{"formula": "(110)-oriented Heusler ErAu₂In surface", "case": "t_film = 4.9 Å", "xc": "SevenNet-0 (machine-learned potential)", "surface energy γ [J/m2]": 0.7}